Simulation summary

We ran DFT-r2SCAN on intermetallic LaPdAgZn (space group R3m) and found that its free-carrier plasma energy without interband screening is 4.76 eV, its lowest principal unscreened plasma frequency is 3.22 eV, its lowest plasmon energy is 9.25 eV, its localized surface plasmon resonance quality factor −ε_1/ε_2 at 633 nm is 0.61, its solar absorptance of an opaque sample is 37 % and its light transmittance τ_v of a 10 nm layer is 41 %.
When intermetallic Mg2MoPd9 (space group P4/mmm) is calculated with DFT-r2SCAN, the free-carrier plasma energy without interband screening is 3.42 eV, the lowest principal unscreened plasma frequency is 2.34 eV, the lowest plasmon energy is 8.18 eV, the localized surface plasmon resonance quality factor −ε_1/ε_2 at 633 nm is 0.36, the solar absorptance of an opaque sample is 34 % and the light transmittance τ_v of a 10 nm layer is 17 %.
We ran DFT-r2SCAN on the zirconium iron boride ZrFe4B2 (space group P42/mnm) and found that its free-carrier plasma energy without interband screening is 3.78 eV, its lowest principal unscreened plasma frequency is 3.64 eV, its lowest plasmon energy is 20.33 eV, its localized surface plasmon resonance quality factor −ε_1/ε_2 at 633 nm is 0.13, its solar absorptance of an opaque sample is 40 % and its light transmittance τ_v of a 10 nm layer is 23 %.
When RaAgF6 (space group R-3m) is calculated with DFT-r2SCAN, the free-carrier plasma energy without interband screening is 1.33 eV, the lowest principal unscreened plasma frequency is 1.15 eV, the lowest plasmon energy is 0.91 eV, the transparency window width above the plasmon energy is 1.26 eV, the solar absorptance of an opaque sample is 84 % and the light transmittance τ_v of a 10 nm layer is 84 %.
We ran DFT-r2SCAN on intermetallic NbRuPt2 (space group P4/mmm) and found that its free-carrier plasma energy without interband screening is 4.83 eV, its lowest principal unscreened plasma frequency is 4.39 eV, its lowest plasmon energy is 13.12 eV, its solar absorptance of an opaque sample is 36 %, its light transmittance τ_v of a 10 nm layer is 9 % and its hyperbolic window width is 0.00 eV.
When Ca2GaSi3 (space group Fmmm) is calculated with DFT-r2SCAN, the free-carrier plasma energy without interband screening is 4.67 eV, the lowest principal unscreened plasma frequency is 3.13 eV, the lowest plasmon energy is 14.26 eV, the localized surface plasmon resonance quality factor −ε_1/ε_2 at 633 nm is 0.41, the solar absorptance of an opaque sample is 44 % and the light transmittance τ_v of a 10 nm layer is 60 %.
When Y3Mg3RhCuAu (space group P-6) is calculated with DFT-r2SCAN, the free-carrier plasma energy without interband screening is 3.44 eV, the lowest principal unscreened plasma frequency is 2.69 eV, the localized surface plasmon resonance quality factor −ε_1/ε_2 at 633 nm is 0.45, the solar absorptance of an opaque sample is 35 %, the light transmittance τ_v of a 10 nm layer is 29 % and the average interband ε₂ between 800 and 2500 nm is 41.
When the yttrium aluminum silicide Y5AlSi5 (space group Cmcm) is calculated with DFT-r2SCAN, the free-carrier plasma energy without interband screening is 2.58 eV, the lowest principal unscreened plasma frequency is 2.20 eV, the lowest plasmon energy is 15.19 eV, the solar absorptance of an opaque sample is 51 %, the light transmittance τ_v of a 10 nm layer is 25 % and the hyperbolic window width is 0.00 eV.
We ran DFT-r2SCAN on intermetallic Fe2Rh5Cu (space group I4/mmm) and found that its free-carrier plasma energy without interband screening is 5.45 eV, its lowest principal unscreened plasma frequency is 5.10 eV, its lowest plasmon energy is 22.66 eV, its localized surface plasmon resonance quality factor −ε_1/ε_2 at 633 nm is 0.46, its solar absorptance of an opaque sample is 27 % and its light transmittance τ_v of a 10 nm layer is 12 %.
When Sr2IrAu3Ge4 (space group P-4m2) is calculated with DFT-r2SCAN, the free-carrier plasma energy without interband screening is 4.86 eV, the lowest principal unscreened plasma frequency is 2.90 eV, the lowest plasmon energy is 13.49 eV, the localized surface plasmon resonance quality factor −ε_1/ε_2 at 633 nm is 0.62, the solar absorptance of an opaque sample is 38 % and the light transmittance τ_v of a 10 nm layer is 41 %.
We ran DFT-r2SCAN on the aluminum zirconium nitride AlZr4N3 (space group P63/mmc) and found that its free-carrier plasma energy without interband screening is 2.58 eV, its lowest plasmon energy is 15.16 eV, its localized surface plasmon resonance quality factor −ε_1/ε_2 at 633 nm is 0.19, its solar absorptance of an opaque sample is 37 %, its light transmittance τ_v of a 10 nm layer is 20 % and its hyperbolic window width is 0.00 eV.
We ran DFT-r2SCAN on intermetallic Sc3Co2Al (space group P4/mmm) and found that its free-carrier plasma energy without interband screening is 3.38 eV, its lowest principal unscreened plasma frequency is 0.64 eV, its lowest plasmon energy is 13.99 eV, its solar absorptance of an opaque sample is 48 %, its light transmittance τ_v of a 10 nm layer is 24 % and its hyperbolic window width is 0.03 eV.
When intermetallic Ca2CuAg (space group Amm2) is calculated with DFT-r2SCAN, the free-carrier plasma energy without interband screening is 4.99 eV, the lowest principal unscreened plasma frequency is 4.25 eV, the lowest plasmon energy is 8.72 eV, the localized surface plasmon resonance quality factor −ε_1/ε_2 at 633 nm is 0.87, the solar absorptance of an opaque sample is 30 % and the light transmittance τ_v of a 10 nm layer is 42 %.
When Sc2RhSi2 (space group C2/m) is calculated with DFT-r2SCAN, the free-carrier plasma energy without interband screening is 2.63 eV, the lowest principal unscreened plasma frequency is 2.17 eV, the lowest plasmon energy is 17.49 eV, the solar absorptance of an opaque sample is 49 %, the light transmittance τ_v of a 10 nm layer is 28 % and the hyperbolic window width is 0.00 eV.
We ran DFT-r2SCAN on intermetallic Tb4FeGa12 (space group Im-3m) and found that its free-carrier plasma energy without interband screening is 4.08 eV, its lowest plasmon energy is 14.46 eV, its localized surface plasmon resonance quality factor −ε_1/ε_2 at 633 nm is 0.14, its solar absorptance of an opaque sample is 34 %, its light transmittance τ_v of a 10 nm layer is 16 % and its average interband ε₂ between 800 and 2500 nm is 52.
We ran DFT-r2SCAN on Ni3Ir (space group Cmmm) and found that its free-carrier plasma energy without interband screening is 6.24 eV, its lowest principal unscreened plasma frequency is 5.59 eV, its lowest plasmon energy is 16.42 eV, its localized surface plasmon resonance quality factor −ε_1/ε_2 at 633 nm is 0.48, its solar absorptance of an opaque sample is 26 % and its light transmittance τ_v of a 10 nm layer is 14 %.
We ran DFT-r2SCAN on MgNi3Si2 (space group P63/mmc) and found that its free-carrier plasma energy without interband screening is 5.62 eV, its lowest principal unscreened plasma frequency is 4.43 eV, its lowest plasmon energy is 18.90 eV, its localized surface plasmon resonance quality factor −ε_1/ε_2 at 633 nm is 0.36, its solar absorptance of an opaque sample is 39 % and its light transmittance τ_v of a 10 nm layer is 33 %.
When the calcium platinum silicide CaPtSi2 (space group Cmcm) is calculated with DFT-r2SCAN, the free-carrier plasma energy without interband screening is 5.04 eV, the lowest principal unscreened plasma frequency is 3.53 eV, the lowest plasmon energy is 16.69 eV, the localized surface plasmon resonance quality factor −ε_1/ε_2 at 633 nm is 0.14, the solar absorptance of an opaque sample is 44 % and the light transmittance τ_v of a 10 nm layer is 44 %.
When the copper gold germanide Cu3Au2Ge (space group Cmmm) is calculated with DFT-r2SCAN, the free-carrier plasma energy without interband screening is 5.99 eV, the lowest principal unscreened plasma frequency is 5.18 eV, the lowest plasmon energy is 12.09 eV, the localized surface plasmon resonance quality factor −ε_1/ε_2 at 633 nm is 0.82, the solar absorptance of an opaque sample is 25 % and the light transmittance τ_v of a 10 nm layer is 27 %.
When LaTiNbIr2 (space group I-4m2) is calculated with DFT-r2SCAN, the free-carrier plasma energy without interband screening is 3.81 eV, the lowest principal unscreened plasma frequency is 2.57 eV, the lowest plasmon energy is 12.83 eV, the solar absorptance of an opaque sample is 46 %, the light transmittance τ_v of a 10 nm layer is 23 % and the hyperbolic window width is 0.00 eV.
We ran DFT-r2SCAN on the tantalum nickel nitride Ta4Ni2N (space group Fd-3m) and found that its free-carrier plasma energy without interband screening is 2.24 eV, its lowest plasmon energy is 21.32 eV, its solar absorptance of an opaque sample is 45 %, its light transmittance τ_v of a 10 nm layer is 21 % and its average interband ε₂ between 800 and 2500 nm is 38.
When intermetallic GdPt3 (space group Pm-3m) is calculated with DFT-r2SCAN, the free-carrier plasma energy without interband screening is 4.94 eV, the lowest plasmon energy is 13.31 eV, the solar absorptance of an opaque sample is 45 %, the light transmittance τ_v of a 10 nm layer is 12 % and the average interband ε₂ between 800 and 2500 nm is 13.
We ran DFT-r2SCAN on the hafnium gold carbide Hf2AuC (space group Cmcm) and found that its free-carrier plasma energy without interband screening is 3.54 eV, its lowest principal unscreened plasma frequency is 2.87 eV, its lowest plasmon energy is 15.89 eV, its solar absorptance of an opaque sample is 48 %, its light transmittance τ_v of a 10 nm layer is 28 % and its hyperbolic window width is 0.00 eV.
When Nb4AuGeC2 (space group P-6m2) is calculated with DFT-r2SCAN, the free-carrier plasma energy without interband screening is 3.59 eV, the lowest principal unscreened plasma frequency is 2.79 eV, the lowest plasmon energy is 19.26 eV, the localized surface plasmon resonance quality factor −ε_1/ε_2 at 633 nm is 0.06, the solar absorptance of an opaque sample is 41 % and the light transmittance τ_v of a 10 nm layer is 26 %.
When intermetallic Y2Ni2Zn15 (space group R-3m) is calculated with DFT-r2SCAN, the free-carrier plasma energy without interband screening is 3.89 eV, the lowest principal unscreened plasma frequency is 3.44 eV, the lowest plasmon energy is 13.31 eV, the localized surface plasmon resonance quality factor −ε_1/ε_2 at 633 nm is 0.40, the solar absorptance of an opaque sample is 34 % and the light transmittance τ_v of a 10 nm layer is 25 %.
When Tm2Zn17 (space group R-3m) is calculated with DFT-r2SCAN, the free-carrier plasma energy without interband screening is 4.51 eV, the lowest principal unscreened plasma frequency is 4.43 eV, the lowest plasmon energy is 12.54 eV, the localized surface plasmon resonance quality factor −ε_1/ε_2 at 633 nm is 0.04, the solar absorptance of an opaque sample is 34 % and the light transmittance τ_v of a 10 nm layer is 14 %.
When Y6As3P2S (space group C2/m) is calculated with DFT-r2SCAN, the free-carrier plasma energy without interband screening is 3.41 eV, the lowest principal unscreened plasma frequency is 3.33 eV, the lowest plasmon energy is 1.01 eV, the transparency window width above the plasmon energy is 0.41 eV, the solar absorptance of an opaque sample is 65 % and the light transmittance τ_v of a 10 nm layer is 44 %.
We ran DFT-r2SCAN on the lanthanum nickel rhodium silicide LaNiRhSi2 (space group P4/nmm) and found that its free-carrier plasma energy without interband screening is 3.65 eV, its lowest principal unscreened plasma frequency is 2.00 eV, its lowest plasmon energy is 16.01 eV, its solar absorptance of an opaque sample is 46 %, its light transmittance τ_v of a 10 nm layer is 27 % and its hyperbolic window width is 0.00 eV.
We ran DFT-r2SCAN on intermetallic Y2Au8Ga (space group Immm) and found that its free-carrier plasma energy without interband screening is 4.93 eV, its lowest principal unscreened plasma frequency is 4.16 eV, its lowest plasmon energy is 11.79 eV, its localized surface plasmon resonance quality factor −ε_1/ε_2 at 633 nm is 0.52, its solar absorptance of an opaque sample is 34 % and its light transmittance τ_v of a 10 nm layer is 27 %.
We ran r2SCAN+U on the cerium plutonium oxide CePu2O4 (space group Fd-3m) and found that its free-carrier plasma energy without interband screening is 1.29 eV, its solar absorptance of an opaque sample is 77 %, its light transmittance τ_v of a 10 nm layer is 69 % and its average interband ε₂ between 800 and 2500 nm is 7.6.
We ran DFT-r2SCAN on intermetallic Mg6NiCu (space group Amm2) and found that its free-carrier plasma energy without interband screening is 6.18 eV, its lowest principal unscreened plasma frequency is 5.64 eV, its lowest plasmon energy is 11.93 eV, its localized surface plasmon resonance quality factor −ε_1/ε_2 at 633 nm is 1.0, its solar absorptance of an opaque sample is 22 % and its light transmittance τ_v of a 10 nm layer is 20 %.
When the lanthanum rhodium arsenide LaRh2As (space group Cmcm) is calculated with DFT-r2SCAN, the free-carrier plasma energy without interband screening is 3.10 eV, the lowest principal unscreened plasma frequency is 2.52 eV, the lowest plasmon energy is 12.28 eV, the solar absorptance of an opaque sample is 47 %, the light transmittance τ_v of a 10 nm layer is 24 % and the hyperbolic window width is 0.00 eV.